First-principles data

| formula | theory | density [g/cm³] | energy above competing phases [meV/atom] | cohesive energy [eV/atom] | experiment |
|---|---|---|---|---|---|
| scheelite-type BaMoO4 | r2SCAN meta-GGA | 4.91 | -116 | 5.93 | density = 4.975 g/cm³ (298 K) |